Computed values

Task: estimate the HSE06 ΔSCF on r²SCAN+rVV10 geometries result for an O atom (in CO2; bonded to C, and to 2 Zn of the surface) of reacted CO2 (turned into CHO3 (with OH from the slab, on In and Zn)) on non-crystalline InGaZnO4 carrying 6.9 OH per nm² of surface (θ = 0.86 nm⁻²) (remark: not checked against measurements; one small patch, and a learned potential made the glass; the surface is metastable, as it has a lower form; other products may be lower).
Answer: O 1s core-electron binding energy shift (ΔCEBE) relative to O bound to C in an isolated CO2 molecule -4.30 eV

Q: What does HSE06//r²SCAN+rVV10 give for the removal of one surface atom as HfF4(g) on fluorine-modified amorphous HfO2 (bare starting surface, 5.0 substitutions/nm², each replacing one O with 2 F) (1.20 nm² surface cell) (remark: not checked against measurements; a rebuilt layer, which a real surface needn't reach; an upper bound; one patch of a glass that a learned potential made)?
A: The energy of removal at the most favourable site found, using surface ligands where any are needed is 2.46 eV.